DFT (r2SCAN) gives the Ti-Ni-Zn compound Ti2Ni3Zn (P63/mmc, no. 194) an E_f of -0.34 eV/atom. DFT (r2SCAN) predicts that scandium rhenium oxide (Sc3ReO) (Cmcm, no. 63) has a bulk modulus of 130 GPa. r2SCAN+rVV10 predicts that the (021) facet of zirconium lead carbide (Zr3PbC) (Cmcm, no. 63) has a surface formation energy of 1.94 J m⁻². HSE06 with spin-orbit coupling predicts that thallium tantalum telluride (Tl3TaTe4) (I-43m, no. 217) has a difference between the direct and fundamental band gaps (HSE06+SOC) of 0.16 eV and a HSE06 energy gap without minus with spin-orbit interaction of 0.32 eV.